First-principles data

We ran LDA on Sc5GaN6 in P-6m2, hexagonal (+3% uniaxial strain along [0001]) and found that its mh* (harmonic average over directions) is 0.287 m_0, its strain energy is 10.06 meV per atom and its axial stress under uniaxial loading (tensile positive) is 8.295 GPa.
When Al5Ni in P4/mmm, tetragonal is calculated with PBE, the lowest Γ-point phonon frequency excluding acoustic modes (imaginary reported as negative) is 70.30 1/cm.
We ran PBEsol on neighborite (MgNaF3) (+1.5% uniaxial strain along [100]) and found that its me* is 0.54 m_0.
When TaMoSi2 in R-3m, rhombohedral is calculated with PET-MAD-S 1.6 (machine-learned potential), the E_f is 0.1 eV per atom.
We ran PET-OMat-S (machine-learned potential) on a 2D sheet of GeSe (+1% biaxial strain in its plane) (remark: doubtful: it relaxed to a cell whose proportions differ from the given one's by over 8%) and found that its strain energy is 1.271 meV per atom and its mean in-plane 2D stress (positive = tensile) is 0.455 N/m.
When CdBi2 in I4/mmm, tetragonal is calculated with LDA (remark: without LO-TO splitting), the highest Γ-point phonon frequency is 108 1/cm.
We ran GFN1-xTB (tight binding) on VTi3C2N2 in Cm, monoclinic (-3.6% biaxial strain in the (001) plane) and found that its cell volume per atom is 9 Å³ per atom.
We ran PBE+D3(BJ) on ordered Na0.5Li0.5H in P4/mmm, tetragonal (-2% biaxial strain in the (001) plane) and found that its theoretical E_gap is 3.6 eV.
We ran PET-MAD-S 1.6 (machine-learned potential) on ScYAlN3 in P3m1 and found that its lowest Γ-point phonon frequency excluding acoustic modes (imaginary reported as negative) is 151.7 1/cm.
We ran LDA on WNbS2Se2 in P-6m2, hexagonal (at 1.5 GPa) and found that its DOS within ~0.2 eV of EF is 0.484 states/eV per atom.
We ran PW91 on Pt3FePd4 in I4/mmm, tetragonal (remark: doubtful) and found that its D(EF) is 1.281 states/eV per atom and its spin polarization around the Fermi energy is -19.92 %.
When Sr2MnReO6 in Fm-3m is calculated with PBEsol (remark: doubtful), the crystallographic density Dx is 7.207 g cm⁻³, the average nearest-neighbour interatomic distance is 2.103 Å, the lattice parameter along the a axis is 7.787 Å and the average Mn-site bond length (6 nearest neighbors) is 1.938 Å.